Calculated properties

Within r²SCAN+rVV10, a single cobalt adatom on Ta(110) whose surface layer is a quarter Ag (remark: functionals disagree on its spin; the added element's arrangement is assumed) is found to have a shortest interatomic distance to Ta at the equilibrium adsorption site (lowest in energy) of 2.42 Å, a z$_{ad}$ − z$_{top}$(clean) at the lowest-energy site of 1.63 Å, a QTAIM (Bader) charge at the minimum-energy site of -0.57 e and an adatom local spin magnetic moment, magnitude, by Hirshfeld analysis at the energetically most favorable site of 1.51 μ_B.